compound & symmetry & theory & remark & alloy formation enthalpy from the R3 parent compounds Mg3Al2Se6 and Ca3Al2Se6 [meV per atom] \\
\hline
Al2CaMg2Se6 & #1 & optB86b-vdW & doubtful: it includes the strain energy of another functional's geometry & 24.12 \\